3C-SiC [F-43m], O on C's site next to a vacancy of Si, 3C polytype, charge -1, spin 1/2, about Cs symmetry by PBEsol on HSE06 geometries (remark: not a gapped ground state in this method) => N↑ − N↓ summed over all C atoms 1.20 electrons, N↑ − N↓ summed over all O atoms 0.00 electrons, N↑ − N↓ summed over all Si atoms -0.20 electrons
N_O in amorphous In-Ga-Zn-O (In:Ga:Zn = 1:4:1), for E_F at the conduction band minimum and ½N2 and ½O2 reservoirs, at the oxygen site formerly bound to gallium at 1.83, 1.87 and 1.97 Å by HSE06 (remark: a learned potential made the glass; not checked against measurements, and a related check on crystals missed; one site in one model) => E_form, charge state +1 6.17 eV, E_form, charge state -1 3.54 eV
α-quartz SiO2(0001) with 9.7 geminal silanols per nm², recoil ejection of OH from the surface, kick along the outward normal to the group OH as a whole, which has 1 O-Si bond to the surface and whose O lies 0.01 Å below the highest atom, 1.44 nm² cell at 0 K, one trajectory after a recoil of 8.136 eV by r2SCAN molecular dynamics => ΔE_pot(t = 5.76 fs) 1.29 eV, ΔE_pot(t = 12.32 fs) 3.14 eV, ΔE_pot(t = 20.32 fs) 4.69 eV, ΔE_pot(t = 29.32 fs) 5.68 eV, ΔE_pot(t = 42.82 fs) 6.29 eV, ΔE_pot(t = 57.82 fs) 6.68 eV
β-Si3N4 [P63/m], Si on N's site next to a vacancy of N, charge +1, spin 1/2, on the N site with 3 Si at a mean 1.73 Å and the N site with 3 Si at a mean 1.74 Å, about C1 symmetry, nucleus: Si with 1 N at 1.94 Å and 3 Si at 2.17 to 2.22 Å, part of the defect, 3.6 Å from the atom with the most spin by HSE06 (remark: the isotropic part lacks core polarization) => ²⁹Si Fermi contact term 11.2 MHz, ²⁹Si anisotropic HFCC A_aniso (A∥ = A_iso + 2A_aniso) 1.00 MHz
Al3Zr4 [P6/mmm], Al_i, Al-Zr dumbbell on the Zr site, approximately along ⟨120⟩ by r2SCAN + dilute-defect thermodynamics with r2SCAN vibrations (remark: not checked against measurements; uses lower magnetic states in which it wasn't relaxed) => base-10 logarithm of the equilibrium number of defects per lattice site at 400 °C in the stoichiometric compound -29.4, base-10 logarithm of the equilibrium number of defects per lattice site at 400 °C in off-stoichiometric material with 0.2 at.% excess aluminum -24.7, base-10 logarithm of the equilibrium number of defects per lattice site at 400 °C in off-stoichiometric material with 0.2 at.% excess zirconium -34.1
gas-phase reaction in which HCl adds oxidatively to the acetylacetonato complex Rh(acac)(CO) to produce RhH(acac)Cl(CO), acac: acetylacetonate by PW6B95-D3(BJ) on a saddle from the learned potential OrbMol-v2 (remark: not checked against measurements; DFT didn't confirm this saddle) => ΔE_el(separated reactants → TS) for step 2 of 2 on the singlet potential energy surface -76.9 kJ/mol
amorphous SiBCN containing 8 atomic percent hydrogen (modeled as Si28B24N54C8H10), reaction Si-N + H2 → Si-H + H-N of one molecule with one Si-N bond, a single bond of length 1.97 Å selected for low TS energy, target Si bound to 4 N, departing N bound to 1 B plus 3 Si at 82°, 106° and 126° from the bond by PBE0-D3(BJ) on r2SCAN+rVV10 geometries (remark: the glass is a bond-switching model; this glass's gap and easiest reactions may be those of defects) => theoretical zone-centre energy gap of the cell prior to the molecule's arrival 4.09 eV, theoretical Γ-point electronic gap of the cell in the initial state (molecule in place, not yet reacted) 4.08 eV, theoretical HOMO–LUMO gap of the transition-state cell at Γ 4.00 eV, theoretical HOMO–LUMO gap of the product cell at Γ 3.95 eV
AlN(0001) fully covered by NH2 and NH3 in a 3:1 ratio, one per top Al site, reaction N-H* + Ru(C6H6)(chd) → N-Ru(C6H6)(chd·H)* (Ru(C6H6)(chd) = (benzene)(1,3-cyclohexadiene)ruthenium), 1.00 nm² supercell by HSE06-D3(BJ)//r2SCAN+rVV10 (remark: not checked against measurements; includes a surface proton's move; the polar slab has an unscreened field) => energy change from isolated reactants to adsorbed products, surface annealed 0.68 eV
Me-amd adsorbed on Si-terminated NiSi2(111), Me-amd: N,N'-dimethylacetamidinate by optB88-vdW//rev-vdW-DF2 (remark: the same calculation in rev-vdW-DF2 missed its lab check) => formation energy taking CH4(g), NH3(g) and H2(g) as reference states 2.89 eV
*CHCHCHCH + *O → *CHCHCHC + *OH on Mo(110) by rev-vdW-DF2 (remark: this method missed its lab check) => barrier height from the separately adsorbed reactants 1.25 eV
gas-phase dissociation MoCp(allyl)(CO)2⁺ → MoCp(allyl)(CO)⁺ + CO by ωB97M-V//ωB97X-D3(BJ) (remark: not checked against measurements; far from the other functionals) => energy change on dissociation at 0 K 1.46 eV
the reaction CH3CH2CH2* → CH3CHCH2* + H* on W(110) by RPBE//rev-vdW-DF2 => E_a from the adsorbed reactant 0.31 eV
O vacancy near the interface of monoclinic HfO2(001) on amorphous SiO2, 2.0 Å from interface 1 in a-SiO2, coordinated by 2 Si by r²SCAN (remark: one site in one model; a nearby site is lower; a lower state of another sort isn't counted; the same calculation in HSE06 missed its lab check) => (+2/0) charge transition level above the VBM of monoclinic HfO2 3.36 eV
SiBrCl2* → SiCl2* + Br* on the Si-terminated TaSi2(10-12) surface by r2SCAN+rVV10//rev-vdW-DF2 (remark: not checked against measurements) => reaction energy E_rxn, non-interacting separate adsorbates -0.41 eV
bare Cu(111), (cyclopentadienyl)tris(dimethylamido)hafnium adsorbed on a full inhibitor layer of methanethiol (bound by MeSH → CH3S* + ½ H2; 6.1 per nm²), 1.48 nm² cell by transition-state theory on optB88-vdW//r2SCAN+rVV10 (remark: not checked against measurements; with estimated vibrations) => activation energy of non-dissociative desorption at 250 °C (Arrhenius) 0.81 eV, common logarithm of k_des in s⁻¹ for the molecularly adsorbed species leaving intact at 150 °C 9.4, common logarithm of k_des in s⁻¹ for the molecularly adsorbed species leaving intact at 250 °C 11.3, common logarithm of k_des in s⁻¹ for the molecularly adsorbed species leaving intact at 350 °C 12.5
activated complex in the gas-phase reaction between MoOCl4 and Si(CH3)(OSiH3)3 yielding MoO(CH3)Cl3 and SiCl(OSiH3)3, singlet path; second reactant: a molecular model of a methyl; surface modeled: a low-k organosilicate by ωB97X-D3(BJ) => imaginary frequency magnitude 107 cm-1, total Hirshfeld charge of the reactant 1 fragment -0.13 e
gas-phase dissociative electron attachment e⁻ + HfCpCl2 → HfCl2⁻ + Cp by ωB97M-V//ωB97X-D3(BJ) (remark: not checked against measurements) => minimum energy thermochemically required for the reaction at 0 K 3.29 eV
amorphous InGaZnO4 surface with OH at an areal density of 6.9 nm⁻², surface In atom (bonded to 4 O; 4.3 Å below the adsorbate-free surface's top heavy atom) beside the adsorbed product of the step O-H* + O-GaMe2* → (O)2GaMe* + CH4 (earlier: GaMe3 binds at O-H and loses Me as CH4), coverage 0.86 × 10¹⁴ cm⁻² by r2SCAN+rVV10 (remark: one small patch, and a learned potential made the glass; the surface is metastable, as it has a lower form; the product may have lower forms) => shortest In-O bond distance 2.05 Å, distance from In to its farthest bonded O neighbor 2.14 Å
activated complex in the gas-phase reaction between H2O and SiH(OSiH3)3 yielding H2 and Si(OH)(OSiH3)3, singlet path; second reactant: a molecular model of a hydride; surface modeled: silica by ωB97X-D3(BJ) => d(H–O) of the breaking bond 1.12 Å, breaking-bond H-O MBO 0.54, d(Si–H) of the breaking bond 1.73 Å, breaking-bond Si-H MBO 0.52, H–H bond-forming distance 1.16 Å, Mayer bond index of the incipient H–H bond 0.36
reaction cyclo[CCCHCHCH]* → CCHCHCHC* on Mo/Si-terminated tetragonal MoSi2(110) by harmonic transition-state theory on RPBE//rev-vdW-DF2 (remark: a much lower path may exist) => log10(k_1/s⁻¹), forward step, T = 200 °C -1.7, log10(k_1/s⁻¹), forward step, T = 300 °C 1.2, log10(k_1/s⁻¹), forward step, T = 400 °C 3.3, log₁₀ of the backward rate constant k_b (s⁻¹) at 300 °C 3.7
the reaction CH3CH(CH)NC(CH3)O* → CH3CH(C)NC(CH3)O* + H* on Co(0001) by harmonic transition-state theory on optB88-vdW//rev-vdW-DF2 (remark: the same calculation in rev-vdW-DF2 missed its lab check on barriers) => log10(k_1/s⁻¹), forward step, T = 200 °C 9.4, log10(k_1/s⁻¹), forward step, T = 300 °C 10.1, log10(k_1/s⁻¹), forward step, T = 400 °C 10.6, log10 of the backward rate constant in site⁻¹ s⁻¹ at 300 °C and unit coverages 8.7
N(CH3)2 adsorbed on Al/Ni-terminated NiAl(110) precovered with 6.4 O per nm², 0.94 nm² cell by optB88-vdW//rev-vdW-DF2 (remark: the same calculation in rev-vdW-DF2 missed its lab check on clean surfaces; the search may have missed a lower arrangement of the layer) => formation energy taking CH4(g), NH3(g) and H2(g) as reference states 1.03 eV, adsorption energy penalty vs. the clean surface (positive = weaker binding) -0.32 eV
Nb(110) with adsorbed HF and no other surface species or termination layer, molecularly adsorbed at 0.81 per nm² by r2SCAN+rVV10 (remark: this method missed its lab check; at best metastable, as a reacted form is lower in r2SCAN+rVV10) => adsorption energy, defined as E(adsorbate/surface) − E(surface) − E(free adsorbate) -0.42 eV
K_i in amorphous AlN, q = +1 e, Fermi level in mid-gap, arithmetic mean over the global-minimum sites of the cells by r2SCAN+rVV10 on r2SCAN geometries (remark: not checked against measurements; a learned potential made the glass; the glass settled further in some cells) => solution energy with respect to elemental bulk K 0.86 eV, insertion energy relative to an isolated K atom -0.06 eV
Au4In6Rb [P-6m2], structure optimized with r2SCAN by HSE06 => areal ballistic conductance for transport normal to the (0001) plane 0.518 ×10¹⁵ S/m², areal ballistic conductance for transport normal to the (10-10) plane 0.361 ×10¹⁵ S/m², areal ballistic conductance for transport normal to the (11-20) plane 0.367 ×10¹⁵ S/m², areal ballistic conductance for transport normal to the (10-11) plane 0.490 ×10¹⁵ S/m²
wurtzite-phase Al0.75Sc0.25N (0001) layer between two grounded Zr-terminated ZrB2 (0001) contacts, single-domain ordered alloy film of 8 cation planes, less abundant cation in zigzag chains, atomically sharp contacts to AlB2-type ZrB2 strained to the film by PBEsol with a finer k-mesh on r2SCAN+rVV10 geometries (remark: the same calculation in r2SCAN+rVV10 missed its lab check; carriers spilled into the film in r2SCAN+rVV10, so barriers and fields reflect a pinned band edge, not the interface; includes any change in the interface's bonding) => switching-induced shift of the electron injection barrier (P away from minus toward the electrode) -1.71 eV
Si-I, Ga_Si-Al_Si complex, charge -1, spin 1/2, about C3v symmetry, nucleus: Si with 4 Si at 2.35 to 2.36 Å, 7.85 Å from the atom with the most spin, mean of 3 alike by DD-PBE0 on HSE06 geometries => N↑ − N↓ in the atom's Voronoi cell 0.010 electrons
reaction Al(CH3CH(CH2)CH3)3(g) + Co(EtCp)2(g) → CoAl(s) + 2 cyclo[C(CHCH3)CHCHCHCH](g) + CH3CH(CH3)CH3(g) + 2 CH3C(CH2)CH3(g) + 3/2 H2(g) by ωB97M-V with measured sublimation enthalpies and rev-vdW-DF2's formation energy of the solid (remark: this method missed its lab check) => ΔH(298 K) of reaction 1.22 eV
breakdown of CHC(C)O already adsorbed on iridium (211) into CCO* and CH* by r2SCAN+rVV10//rev-vdW-DF2 (remark: not checked against measurements) => reaction energy E_rxn, non-interacting separate adsorbates -0.06 eV
a-In–Ga–Zn–O with cation ratio In:Ga:Zn = 4:1:1, In atom (bonded to 4 O and 1 H; to 5 O without the defect; 2.16 Å from the defect) at an O vacancy holding two H (charge +2; as one H on metal and a hydroxyl; the missing O was bonded to 4 In; nearest metals In at 2.1 Å, In at 2.2 Å, In at 2.3 Å, In at 2.7 Å and In at 3.6 Å) by LAK on r2SCAN geometries (remark: such values missed their lab check, which had only other elements; a learned potential made the glass; includes a lasting rearrangement of the glass) => ¹¹⁵In NQCC (C_Q) 252 MHz
rutile modification of TiO2, (111)-oriented film under 0% biaxial strain, space group P42/mnm by r2SCAN+rVV10 (remark: not checked against measurements) => theoretical E_gap 2.21 eV
4-atom In cluster on the bare MgO(100) surface, unreacted with the surface by r2SCAN+rVV10 (remark: this method missed its lab check) => energy of the heaped or upright form less the flat-lying form 1.09 eV